Calculated properties

[r2SCAN+D3(BJ)] In₂Al₂PBi₃ (space group R3m, No. 160): volume = 31.4 Å³ per atom
[r2SCAN+rVV10] TaPb₂O₄ (space group I4/mmm, No. 139), at a pressure of 2 GPa: density of states within about 0.2 eV of the Fermi level = 0.376 states/eV per atom
[MS-B86bl] Ag₂ScSr (space group P4/mmm, No. 123): mean Fermi velocity = 4.115 10⁵ m/s
[DFT (r2SCAN)] Cd₂BeS₂Se (space group Imm2, No. 44): volume = 22.3 Å³ per atom
[PBEsol+D3] GaLiSSe (space group I2₁2₁2₁, No. 24): volume = 20.8 Å³ per atom
[DFT (r2SCAN)] Zn₃Cd₄S₅Te₂ (space group R3m, No. 160), at a pressure of 3 GPa: lowest optical phonon at the zone centre (negative if imaginary) = 11.55 cm⁻¹
[hybrid DFT (HSE06)] ZnMn₂Sc₃ (space group P4/mmm, No. 123) (remark: doubtful): bulk modulus = 66 GPa
[MACE-MPA-0 (machine-learned potential)] Cd₅Se₃Te₂ (space group R3m, No. 160), under uniaxial strain of -0.75% in the [0001] direction: volume = 32.7 Å³ per atom
[DFT (r2SCAN)] TiPS (space group P4/nmm, No. 129): computed band gap = 0.00 eV
[DFT (PBEsol)] Ba₃SeO₆ (space group R-3, No. 148): static dielectric constant = 19.4
[DFT (PBEsol)] HgTi₂I₃Br (space group Cm, No. 8): formation energy = -0.86 eV per atom
[PET-OMat-S (machine-learned potential)] SnIn₂CaO₆ (space group R3, No. 146), at a pressure of 9 GPa (remark: without LO-TO splitting): highest zone-center phonon = 622 cm⁻¹
[hybrid DFT (HSE06)] MnRe2FeB4 (space group Pm): computed band gap = 0.00 eV
[rVV10] AuO₂F₆ (space group P-1, No. 2), at a pressure of 1 GPa: computed band gap = 0.47 eV
[EAM (force field)] WTi₂Zr (space group P4/mmm, No. 123): volume = 17.9 Å³ per atom
[DFT (r2SCAN)] Hf2PtNiGe2 (space group P-4m2): computed smallest direct gap = 0.756 eV
[PBEsol+DMFT] MnS (space group Cmc2₁, No. 36): largest lasting moment of a d shell in the paramagnet = 4.712 μB, largest instantaneous moment of a d shell = 4.743 μB
[DFT (r2SCAN)] SnPbIn₂Rb₂ (space group P4mm, No. 99), [001], [110] shear strain component = +3.6%: energy relative to the unstrained cell = 1.002 meV/atom, shear stress = 0.251 GPa
[DFT (r2SCAN)] Na2HgSiS4 (space group I-42m), -3% uniaxial strain along [110]: lowest optical phonon at the zone centre (negative if imaginary) = 39.45 cm⁻¹
[DFT (r2SCAN)] TaRu5Al4 (space group P4/mmm): density of states within about 0.2 eV of the Fermi level = 0.557 states/eV per atom
[DFT (r2SCAN)] PbK₂SeTe (space group P2₁/m, No. 11): formation energy = -1.01 eV per atom
[DFT (r2SCAN)] Au₂SbAsS₄ (space group P1, No. 1), (010) in-plane biaxial strain of -1%: lowest optical phonon at the zone centre (negative if imaginary) = 34.63 cm⁻¹, mean electronic relative permittivity = 8.158, long-wavelength refractive index (mean over directions) = 2.856
[HSE06+BSE] Ge₂N₂O (space group Cmc2₁, No. 36), under uniaxial strain of +1% in the [010] direction: refractive index at 589 nm with excitons = 2.105; vs observed: Ge2N2O (phase not stated): refractive index = 1.8 (film, GeO2 layer nitrided by long ammonia anneal)
[hybrid DFT (HSE06)] Zn₂AuTi (space group P4/mmm, No. 123): bulk modulus = 119 GPa